Computed values

Task: estimate the HSE06+D3(BJ) result for ordered Hf0.5Zr0.5SeTe (Cm) (+1.5% biaxial strain in the (100) plane).
Answer: volume 26.5 Å³/atom